| compound | symmetry | system | functional | ΔE relative to the C2/m ordered structure (42% unlike pairs) [meV/atom] |
|---|---|---|---|---|
| monoclinic Mg₃O₄Zn | C2/m, No. 12 | C2/m-ordered, unlike-pair fraction 46% | MACE-MPA-0 (machine-learned potential) | -1.902 |